Computed values

Q: What does PET-OMat-S (machine-learned potential) give for P substituting for Se in BeAg2GeSe4 (I-4) (1 in 16)?
A: The substitution energy E_sub is 0.97 eV.